Computed values

Formula; Space group; Method; D(E) averaged from about 0.4 eV below to about 0.4 eV above E_F [states/eV per atom]
rhombohedral Ba8Pd3Cu; #166; BLYP; 0.584